HfGa$_3$ [Fmmm] | HSEsol | computed band gap: 0.00 eV
ordered Ta$_{0.2}$Nb$_{0.8}$N [Cm], O$_{\mathrm{N}}$ (site 4 of 5), O doping level: 20% | r2SCAN+rVV10 | electronic density of states near the Fermi level (within about 0.4 eV): 0.313 states/eV per atom